Calculated properties

## Ag4TeSe5 (110) surface (space group I4/m), thickness t = 12.3 Å
DFT-HSE06 results
remark: doubtful: it includes the strain energy of another functional's geometry
surface formation energy: 0.27 J/m^2

## TiV3 (100) surface (space group P4/nmm), thickness t = 8.9 Å
MS-B86bl results
remark: doubtful: it includes the strain energy of another functional's geometry
surface formation energy: 2.29 J/m^2

## V5Al (100) surface (space group Cmmm), thickness t = 4.3 Å
DFT-PBEsol results
surface formation energy: 2.53 J/m^2

## Ru2IrO6 (10-11) surface (space group P-3m1), thickness t = 11.2 Å
DFT-PBEsol results
surface formation energy: 0.93 J/m^2

## Mg2CuNiGe2 (010) surface (space group Ibam), thickness t = 18.5 Å
r²SCAN+rVV10 results
surface formation energy: 1.06 J/m^2

## SrMgPd2Ga (space group I-4m2), (100) surface, 8.4 Å film
DFT-PBEsol results
surface formation energy: 0.99 J/m^2

## Cd2OSe (space group Cmc21), (100) surface, 9.3 Å film
r²SCAN+D3(BJ)-ATM results
remark: doubtful: it includes the strain energy of another functional's geometry
surface formation energy: 0.68 J/m^2

## Mo2Si3C5 (space group Imm2), (010) surface, 7.6 Å film
MS1 results
remark: doubtful: it includes the strain energy of another functional's geometry
surface formation energy: 1.39 J/m^2

## wurtzite-derived BeSiN2 (010) surface, thickness t = 11.5 Å
DFT-r2SCAN results
surface formation energy: 2.61 J/m^2

## La3ZnN (space group R-3c), (11-20) surface, 14.1 Å film
SCAN+rVV10 results
remark: doubtful: it includes the strain energy of another functional's geometry
surface formation energy: 1.08 J/m^2

## Fe3B (space group Pnma), (010) surface, 13.0 Å film
DFT-PBEsol results
surface formation energy: 3.35 J/m^2

## CsSnF3 (space group Pnma), (010) surface, 9.0 Å film
PET-MAD-S 1.6 (machine-learned potential) results
surface formation energy: 0.17 J/m^2